Simulation summary

Crystal, Case, Theory, Remark, Result
2×1 Si(001) surface (clean except at the reaction site), "band of the bend of GeH bonded to three Si (4 modes per cell) at the reacting site before the step H* + H* → H2(g) (at neighbouring atoms of two dimers in one row (Ge-H and Ge-H)), 2.4 nm² supercell", rev-vdW-DF2, -, intensity-weighted mean harmonic frequency 538 1/cm
amorphous SiO2 surface carrying 4.1 × 10¹⁴ OH/cm², "band of the umbrella of CH3 bonded to N (mixed with the antisymmetric deformation of CH3 bonded to N; 4 modes per cell) at the reacting site before the step O-H* + O-Hf(NEtMe)3* → (O)2Hf(NEtMe)2* + HNEtMe (earlier: Hf(NEtMe)4 binds at O-H and loses NEtMe as HNEtMe), 1.5 nm² supercell", r²SCAN+rVV10, "such values missed their lab check in r2SCAN+rVV10; one small patch, and a learned potential made the glass", intensity-weighted mean harmonic frequency 1445 1/cm; harmonic wavenumber after deuteration (H → D) 1073 1/cm